Calculated properties

[HISS+SOC] Br2O6Sb4Sr in I4/mmm, ε_biax = -0.75% in the (001) plane: theoretical min. direct gap = 2.020 eV
[BEEF-vdW] S8VW3 in P-6m2: net magnetization = 0.07 μB per atom